Simulation summary

| Formula | Symmetry | Functional | Remark | Result |
|---|---|---|---|---|
| NbRuMo2 | F-43m | hybrid DFT (HSE06) | - | bulk modulus K 275 GPa |
| Rb2SeF4Br2 | I4/mmm | DFT-PBEsol | doubtful | reciprocal of the direction-averaged inverse hole effective mass 0.672 m_e |